crystal & space group & system & theory & remark & result \\
\hline
Zn(C$_{2}$H$_{5}$)$_{2}$(ads) → Zn(C$_{2}$H$_{5}$)(ads) + C$_{2}$H$_{5}$(ads) on Cl-covered Mo(110), initial Cl coverage 8.0 atoms nm⁻² & - & cell cross-section 1.12 nm^2 & optB88-vdW//rev-vdW-DF2 & the same calculation in rev-vdW-DF2 missed its lab check on clean surfaces' barriers; the saddle has no imaginary mode on a rigid slab; the layer rearranges into a higher form than its reference, and a lower one may exist & E$_{TS}$ relative to the gas-phase reactant -0.27 eV; transition-state energy relative to that on the clean surface, both referenced to the gas phase 1.42 eV \\
alpha-beryllia & - & O vacancy, total magnetic moment 1 μB for q = +1 and 0 μB for q = 0 & DD-r2SCAN & such barriers missed their lab check, and real ones can be far lower & hole capture barrier E$_{b}$ (classical, CCD, initial charge state q = 0) 1.64 eV; activation barrier for capture of a hole at charge 0, Marcus model 1.66 eV \\
reaction W((CH3)3CN)2(N(CH3)2)2(g) + 4 N2H4(g) → W(s) + 12 HCN(g) + 17 H2(g) & - & - & RPBE//rev-vdW-DF2 & this method missed its lab check, putting depositions too far uphill & ΔE$_{elec}$ of reaction 17.75 eV; reaction free energy at 200 °C with each gas at 1 bar -2.53 eV; reaction free energy at 300 °C with each gas at 1 bar -5.83 eV; reaction free energy at 400 °C with each gas at 1 bar -9.16 eV \\
amorphous oxide with a metal composition of In:Ga:Zn = 4:1:1 & - & O atom (neighbours Ga at 1.86 Å (which has 4 O), Zn at 2.02 Å (4 O), In at 2.24 Å (5 O), In at 2.43 Å (6 O); 2.14 Å from the defect) at an O vacancy (charge +2; the missing O was bonded to 2 In and 1 Ga; nearest metals In at 2.0 Å, Ga at 2.1 Å, In at 2.7 Å, Zn at 3.1 Å and Ga at 3.1 Å), 1 eV broadening applied, energy calibrant: measured ZnO peak & r2SCAN with a full core hole & such values missed their lab check; a learned potential made the glass & O K-edge XANES onset energy at σ = 0.25 Mb 531.78 eV; centroid energy of the O K-edge absorption spectrum between 528 and 548 eV 538.40 eV; energy of the 1st of 4 peaks in the oxygen K-edge X-ray absorption spectrum 534.2 eV; photon energy of O K-edge absorption peak 2 of 4 535.5 eV; energy of the 3rd of 4 absorption maxima at the oxygen K edge 538.2 eV; O K-edge XANES peak energy (peak 4 of 4) 546.9 eV \\
wurtzite-structure AlN with 8.33% of its cation sites occupied by Fe & - & zero stress, single Al$_{44}$Fe$_{4}$N$_{48}$ SQS, homogeneous polarization switching via the nonpolar h-BN-like phase & GGA-PBEsol & the same calculation in r2SCAN+rVV10 missed its lab check; an electronic state is unsure; real films switch at far lower fields & ideal coercive field from the steepest point of the switching energy profile, forward 28.7 MV/cm; homogeneous-switching coercive field from the path's steepest slope, backward 29.0 MV/cm \\
hydroxylated bixbyite In$_{2}$O$_{3}$(111) with 3.4 bridging OH/nm² & - & reaction O-H* + InBr3 → O-InBr2* + HBr (first ligand exchange), periodic surface cell, 1.78 nm² & HSE06-D3(BJ)//r2SCAN+rVV10 & not checked against measurements & energy of adsorption before reaction, with negative values for bound states -2.73 eV; E(separated products) − E(separated reactants) -0.32 eV; overall reaction energy at the best site found, separated reactants to separated products -0.71 eV; pre-desorption reaction energy, from separated reactants to adsorbed products -0.75 eV; energy required to desorb the gaseous product 0.43 eV \\
luzonite Ga3AlAs4 & P-43m & Si on Ga's site, an ordered alloy & r²SCAN & - & Bader charge on Si for defect charge state q = +1 1.20 e \\
amorphous ternary oxide containing indium and zinc in a mole ratio of 2 to 1 & - & O atom (bonded to 3 In; 3.55 Å from the defect) at interstitial H (charge -1; as H on metal; nearest metals In at 1.8 Å, In at 1.8 Å, In at 3.2 Å, In at 3.5 Å and In at 3.6 Å) & r²SCAN & not checked against measurements; a learned potential made the glass; usually not the lowest form at this charge; includes a lasting rearrangement of the glass; without the cell's charged background, about 0.2 eV higher per unit of positive charge; with the core hole its sign may differ & initial-state O 1s core-level binding energy shift relative to the O average in the defect-free film -0.32 eV; initial-state chemical shift of the O 1s XPS binding energy from the same atom's defect-free value -0.09 eV \\
bixbyite scandia & - & Pd interstitial, in the lowest-energy configuration along its migration path & r²SCAN & a rival form or path lies close; not checked against measurements & minimum principal component of the elastic dipole tensor for q = 0 (positive = expansive) 6.8 eV; P$_{2}$ (q = 0), elastic dipole tensor eigenvalue with P$_{1}$ ≤ P$_{2}$ ≤ P$_{3}$ (positive for expansion) 21.2 eV; P$_{1}$ in the 0 charge state (elastic dipole principal values ordered P$_{1}$ ≥ P$_{2}$ ≥ P$_{3}$, positive for dilatation of the crystal) 21.2 eV \\
bare GaN (10$\bar{1}$0) substrate & - & Si atom (bonded to N and 3 C) of intact adsorbed SiMe3(NMe2), areal coverage of 1.01 per square nanometer & r2SCAN+rVV10 & at best metastable, as a reacted form is lower & Si–N bond length 1.85 Å; shortest Si-C bond distance 1.85 Å; length of the longest silicon–carbon bond 1.88 Å; height along the surface normal, measured from the adsorbate-free slab's topmost heavy atom 3.2 Å \\
reaction Al(C2H5)2(dmap)* → Al(C2H5)(dmap)* + C2H5* on Al/Cu-terminated η2-CuAl(001) (axes b < c < a) & - & dmap: 1-dimethylamino-2-propoxide & rev-vdW-DF2 & the barrier may be too low, as DFT didn't follow the whole path; the barrier may be far too high, as the path may not begin at the reactant's lowest pose & aluminum-carbon distance in the activated complex (bond being broken) 2.59 Å; imaginary frequency of the transition state (magnitude, rigid slab) 36 cm-1; q$_{Bader}$(ads) at the TS -0.45 e; zero-point energy correction to the forward activation energy -0.02 eV \\
monoclinic zirconium dioxide & - & F–Nb defect pair (F$_{\mathrm{O}}$–Nb$_{\mathrm{Zr}}$), charge 0, spin 1, on the O site with 3 Zr at a mean 2.09 Å, about C1 symmetry, nucleus: Nb with 6 O at 2.09 to 2.28 Å and 1 F at 2.22 Å, part of the defect and with the most spin & DD-PBE0 on HSE06 geometries & not checked against measurements & ⁹³Nb quadrupole coupling constant e²Qq/h -46.7 MHz \\